| compound | space group | theory | remark | ω_max(Γ) [cm⁻¹] |
|---|---|---|---|---|
| B2AlPSb2 | I-4m2 | PET-OMat-S (machine-learned potential) | without LO-TO splitting | 595 |